Computed values

[PBEsol on r²SCAN geometries] W (space group Im-3m), W-site Au at the energy barrier top for 1/2[11-1] shear on (112) (remark: not checked against measurements; the reference site may not be converged): segregation energy (on the site nearest the fault plane, negative if bound) = -1.412 eV